Simulation summary

A neutral vacant Ti site in TiRhCu4 [F-43m] (24-atom cell, from the pure elements) was studied in PET-OMat-S (machine-learned potential), where its E_form equals 3.3 eV.